Computed values

Task: estimate the vdW-DF3-opt2 result for Nb$_2$Ni$_3$Si(10$\bar{1}$0) surface (space group P6$_3$/mmc, hexagonal) (12.5 Å thick film) (remark: doubtful: it includes the strain energy of another functional's geometry).
Answer: E$_{surf}$ 2.71 J/m²

Q: What does r2SCAN+D3(BJ) give for a neutral vacant Te site (VTe) (3-fold site) in β-tellurium monoiodide (space group C2/m, monoclinic) (I-rich limit, 24-atom supercell)?
A: The E$_f$ is -0.08 eV.

Q: What does HISS give for Y$_4$ScAu$_5$(110) surface (space group P4/mmm, tetragonal) (9.9 Å thick film)?
A: The theoretical E$_{gap}$ is 0.00 eV.

Q: What does r²SCAN give for neutral V_Co (4-fold site) in CeCo12B6 (space group R-3m, No. 166) (vs. pure elements, 38 atoms/cell) (remark: doubtful: it includes the strain energy of another functional's geometry)?
A: The E$_f$ is 2.25 eV.